Computed values

[MACE-MPA-0 (machine-learned potential)] tetragonal Ti2NiB2 [P4/mbm], substitutional Co on the Ni site, 1/8 substitution: substitutional energy = -0.19 eV
[PBEsol] tetragonal ordered Zr0.5Ti0.5NiGe2 [P4mm], substitutional Bi on the Ge site (site 1 of 3), 1/16 substitution: substitutional energy = 1.58 eV
[r²SCAN] Cu2ZnGeTe4 [I-42m], As substituting for Zn, 1 in 4: substitutional energy = 2.20 eV
[PBEsol] triclinic Cu2C3S3 [P-1], substitutional Be on the S site (site 1 of 3), 1/12 substitution: substitutional energy = 1.94 eV
[rVV10] triclinic Ta3WS6Te2 [P1], substitutional P on the S site (next to 2 Ta and 1 W), 1/24 substitution: substitutional energy = 2.00 eV
[LDA] Ca5Ir3O12 [P-62m], Hf substituting for Ir, 1 in 6 (remark: doubtful: it includes the strain energy of another functional's geometry): substitutional energy = -7.32 eV
[rMS-RPBEl] tetragonal In2CuMnS4 [I-42m], substitutional Zn on the In site, 1/8 substitution (remark: doubtful: it includes the strain energy of another functional's geometry): substitutional energy = -1.41 eV
[WC] SrAg2S2 [P-3m1], Na substituting for Sr, 1 in 9 (remark: doubtful: it includes the strain energy of another functional's geometry): substitutional energy = 2.87 eV
[SevenNet-l3i5 (machine-learned potential)] cubic Fe2CoGe [F-43m], substitutional Be on the Co site, 1/8 substitution: substitutional energy = 0.31 eV
[HSE06] monoclinic MnCO3 [P2/c], substitutional B on the C site, 1/6 substitution (remark: not the ground state): substitutional energy = -1.42 eV
[r2SCAN+D3(BJ)-ATM+SOC] tetragonal Hf2Ti2BiSb [I4mm], substitutional In on the Sb site, 1/5 substitution (remark: doubtful: it includes the strain energy of another functional's geometry): substitutional energy = 1.23 eV
[optB88-vdW] trigonal IrSn [P-3m1], substitutional Mo on the Sn site, 1/18 substitution (remark: doubtful: it includes the strain energy of another functional's geometry): substitutional energy = 1.22 eV